First-principles data

crystal  space group  theory  ΔEf [eV atom⁻¹]
trigonal Sn5SiC6  P31m, no. 157  r2SCAN meta-GGA  0.55